Crystal	System	Theory	Result
B1 magnesium monoxide	N–vacancy complex (N$_{\mathrm{O}}$–V$_{\mathrm{O}}$), charge 0, spin 1/2, about C2v symmetry, nucleus: Mg with 5 O at 2.02 to 2.09 Å, with the most spin, mean of 2 alike	HSE	e²qQ/h for ²⁵Mg 5.67 MHz; asymmetry parameter η 0.06; spin density integrated over the atom's Voronoi cell 0.140 electrons; net s-electron spin within the atom's projector augmented-wave sphere 0.006 electrons; l = 1 component of the spin population in the atom's PAW sphere 0.008 electrons; d-projected spin magnetization within the atom's PAW sphere 0.003 electrons
sapphire (aluminum(III) oxide)	Mg–Mg complex (Mg$_{\mathrm{Al}}$–Mg$_{\mathrm{Al}}$), charge -1, spin 1/2, about C1 symmetry, nucleus: Mg with 6 O at 1.95 to 2.06 Å, part of the defect, 2.02 Å from the atom with the most spin	DD-PBE0 on HSE06 geometries	e²qQ/h for ²⁵Mg 6.35 MHz; spin density integrated over the atom's Voronoi cell -0.002 electrons